formula  symmetry  experiment  method  ΔEf [eV per atom]
CoFeCrO4  P4_122, tetragonal  -  r²SCAN+U  -1.86
LiEu2(CN2)Br3  Fd-3m, cubic  -  DFT (r2SCAN)  -1.62
La5O4(SeO3)2Br3  C2/m, monoclinic  -  DFT (r2SCAN)  -2.76
Sc4ZrAl2  R-3m, rhombohedral  -  DFT (r2SCAN)  -0.26
Li(NH3)Cl  Cmc2_1, orthorhombic  Li(NH3)Cl (phase not stated): formation enthalpy -121.1 kcal/mol, or -0.8752 eV/atom (single crystal)  r²SCAN+rVV10  -0.98
Ba2Au4InGa3  P-4m2  -  DFT (r2SCAN)  -0.63
Au3GeSb2  I4/mmm  -  DFT (r2SCAN)  0.05
K2Cu3CoF12  P-1, triclinic  -  r²SCAN+U  -2.21
Ti2Ni4GaAl  P4/mmm, tetragonal  -  DFT (r2SCAN)  -0.59
Nb2RuPd6  C2/m, monoclinic  -  DFT (r2SCAN)  -0.32
ordered GaSb0.75As0.25  I-42m, tetragonal  -  r²SCAN+rVV10  -0.25
Ni2Pt6Al  C2/m, monoclinic  -  DFT (r2SCAN)  -0.37